One impact of a neutral 25 eV Kr atom on F-modified Si(100) (13.5 F nm⁻² added to the bare p(2×2) buckled-dimer reconstruction) (normal incidence at 0 K, aimed 0.1 Å off the highest Si, the path missing an F 0.8 Å above the top by 1.30 Å and a second F 0.6 Å above the top by 1.50 Å) was studied in r2SCAN molecular dynamics (remark: not checked against measurements; the slab is thin for this impact; one trajectory, not a mean), where its exit energy of the reflected Kr equals 0.60 eV, its retained energy fraction of reflected Kr equals 2.4 %, its θ_out of reflected Kr w.r.t. the surface normal equals 36 degrees and its scattering angle θ of reflected krypton (from the direction of incidence) equals 144 degrees.